Calculated properties

BH2OC(CH3)(CHC(CH3)(O)) adsorbed on Mo(321)
functional: detailed balance with unit sticking on rev-vdW-DF2
remark: this method missed its lab check on binding energies
log10 of the desorption rate constant in s⁻¹ at 200 °C: -19.7
log10 of the desorption rate constant in s⁻¹ at 300 °C: -12.9
log10 of the desorption rate constant in s⁻¹ at 400 °C: -8.2